Computed values

| compound | case | functional | peak magnitude of the restoring force acting on the Mo recoil [eV/Å] | upward shift of the molybdenum atom where the force is largest [Å] | outgoing angle θ_out measured from the normal as the Mo gets clear of the surface [degrees] | E_kin,∥(Mo) on clearing the surface [eV] | E_kin of the slab at the instant the ejected Mo clears the surface [eV] | maximum substrate atom displacement at the moment of Mo escape [Å] |
|---|---|---|---|---|---|---|---|---|
| Mo(110), with half a layer of O in threefold hollows (2×1) | recoil ejection of Mo from the surface, kick along the outward normal to the Mo atom, which has 10 Mo-Mo and 1 Mo-O bonds to the surface and lies 1.20 Å below the highest atom, 1.12 nm² cell at 0 K, one trajectory after a recoil of 9.246 eV | r2SCAN molecular dynamics | 4.17 | 0.58 | 44 | 0.34 | 0.89 | 0.47 |